Calculations on Y$_{2}$FeZnC in P4/mmm, no. 123 (uniaxial strain ε = +2.4% along [110]) with HSE12s yield a density of states within about 0.2 eV of the Fermi energy of 0.396 states/eV per atom, a strain energy E$_{s}$ of 3.488 meV/atom and a tension-positive uniaxial stress of 2.640 GPa.